Formula, Symmetry, Case, Functional, Mass per unit volume [g/cm3], Mean nearest-neighbor separation [Å], Cell parameter a [Å], b-axis lattice constant [Å], c lattice constant [Å], Smallest separation between any tin atom and another atom [Å]
Cu2 In1 Sn1, Pmmn, initial symmetry P21/m, DFT-r2SCAN, 8.106, 2.592, 4.116, 5.031, 7.134, 2.665